Simulation summary

At the DFT (r2SCAN) level, the (001) surface of BaPbOTe in Pnma shows a r2SCAN energy change on adsorption of H2 without dissociation of -0.06 eV.

At the DFT (r2SCAN) level, the (10-11) surface of Er2CoGa3 in P63/mmc shows a r2SCAN energy change on adsorption of H2 without dissociation of -0.23 eV.